Computed values

We ran optB88-vdW//rev-vdW-DF2 on the reaction Rh(acac)(CO)2* → Rh(CO)2* + acac* on Al/Rh-terminated RhAl(110) (acac: acetylacetonate) (remark: the same calculation in rev-vdW-DF2 missed its lab check; the barrier may be too low, as DFT didn't follow the whole path) and found that its reaction barrier measured from the adsorbed reactant is 0.24 eV and its transition-state energy relative to the gas-phase reactant is -2.45 eV.

We ran PBE0-D3(BJ)//ωB97X-D3(BJ) on the gas-phase dissociative ionization e⁻ + WO2(OMe)2 → WO(OMe)2 + O⁺ + 2 e⁻ (remark: not checked against measurements) and found that its thermodynamic threshold (T = 0 K) is 20.75 eV.

When one Ne atom on free-standing monolayer h-BN with a triangular nine-atom hole (six B and three N) whose 9 rim atoms each carry one H (at the transition state for passing through) is calculated with r2SCAN+rVV10, the maximal single-atom displacement in the host sheet is 0.11 angstrom, the sheet distortion energy ΔE_dist is 0.01 eV and the net magnetic moment is 0.00 μB.

We ran HISS on a near-interface C dangling bond (three C–Si back bonds) in model 3 of polar-face 4H-SiC/SiO2 after H addition (0.9 Å into the 4H-SiC from interface 2, the C face, (000-1), of 4H-SiC against SiO2) (remark: one site in one model; a lower structure may be missing; the same calculation in HSE06 missed its lab check) and found that its binding energy of H relative to a free H atom (positive if bound), charge state 0 before and after binding is 4.42 eV, its binding energy relative to an isolated H atom (positive if bound) with the Fermi level at the 4H-SiC valence band maximum is 4.42 eV, its energy gain on capture of a neutral H atom from vacuum (Fermi level at the centre of the 4H-SiC gap, positive if exothermic) is 4.42 eV and its BE w.r.t. free H atom (positive = bound, EF at 4H-SiC CB edge) is 3.12 eV.